## Hg dopant in Al6Ga27In3N36
VASP (PBE+U) results
E_b (hole capture): 0.326 eV
radiative electron capture coefficient: 0.263 10⁻¹³ cm³/s

## strontium rhodium germanide (SrRh2Ge2) (space group I4/mmm, #139), (001) surface
DFT-PBE results
surface energy: 0.87 J m-2

## intermetallic BaCuAu (space group P63/mmc, #194)
r2SCAN+rVV10 results
magnetic moment per atom: 0.00 μ_B/atom

## thallium copper selenide (Tl2Cu11Se7) (space group I4/mmm, #139)
DFT-r2SCAN results
E_f: -0.15 eV atom⁻¹

## lithium zinc aluminum telluride (LiZn2AlTe4) (space group Pnma, #62)
DFT-HSE06 results
calculated E_g: 2.40 eV

## Ge1 Mg2 O4 (space group Fd-3m, #227)
DFT-r2SCAN results
E_f: -2.57 eV atom⁻¹

## YAuPb (space group F-43m), (110) surface
DFT-r2SCAN results
vacuum work function: 3.87 eV

## zirconium gallium antimonide (Zr2Ga3Sb) (space group Pmma, #51)
DFT-r2SCAN results
density: 7.14 g cm⁻³
cohesive energy per atom: 4.28 eV atom⁻¹
density of states at the Fermi energy: 0.357 per eV per atom

## F1 N3 Ta2 (space group C2/m, #12)
r2SCAN, with faces that PET-OMat relaxed and DFT didn't results
formation energy of a 5 nm nanoparticle (slabs relaxed with an MLIP only): -1.614 eV atom⁻¹

## Au impurity in Cu at 620 °C and −1.5 GPa
VASP (PBE) results
remark: positive pressure is hydrostatic tension
solute–vacancy binding energy: 0.154 eV
barrier for the solute jump into a neighboring vacancy: 0.749 eV
Ω_rel of the solute: 7.40 Å3
decimal logarithm of the solute diffusion coefficient in square centimetres per second: -12.75

## intermetallic Sr2Pt2Cd (space group Immm, #71), (011) surface
DFT-r2SCAN results
surface energy: 0.79 J m-2

## intermetallic Y3Rh2 (space group R-3, #148)
r2SCAN+rVV10 results
atomic volume: 23.1 Å³ per atom